Calculated properties

[TASK] V_Ge near the GeO₂/Ge(001) interface, 7.9 Å into Ge from interface 1, 4-fold Ge-coordinated site (remark: one site in one model; not converged with the cell's size; the same calculation in HSE06 missed its lab check): (-1/-2) charge transition level above the Ge VBM = 0.19 eV, (-2/-3) charge transition level above the Ge VBM = 0.64 eV